Computed values

hydroxylated monoclinic HfO2(001), with 7.6 bridging OH per nm², band of the O-H stretch of OH bonded to three Hf (one mode per cell) at the reacting site before the step O-H* + O-HfCl3* → (O)2HfCl2* + HCl (earlier: HfCl4 binds at O-H and loses Cl as HCl; one surface proton had also moved), 1.1 nm² cell by r2SCAN+rVV10 (remark: such values missed their lab check in r2SCAN+rVV10) => harmonic wavenumber 3714 cm-1, anharmonic wavenumber (Morse estimate) 3522 cm-1, harmonic wavenumber with D in place of H 2703 cm-1